{"compound": "ZnMnTe₂", "space_group": "Pnnm, no. 58", "method": "LDA", "DOS near EF (about ±0.4 eV) [states/eV per atom]": 0.757, "degree of spin polarisation around EF [%]": -43.15, "largest on-site spin moment [Bohr magnetons]": 2.717}
{"compound": "Al2NP", "space_group": "R-3m", "method": "revPBE", "DOS near EF (about ±0.4 eV) [states/eV per atom]": 0.196}
{"compound": "bcc K", "method": "rSCAN", "DOS near EF (about ±0.4 eV) [states/eV per atom]": 0.757}
{"compound": "δ-MoN", "space_group": "P6₃mc, no. 186", "system": "vanadium on the Mo site (site 2 of 2), substituted fraction x = 1/16", "method": "LDA", "DOS near EF (about ±0.4 eV) [states/eV per atom]": 0.419}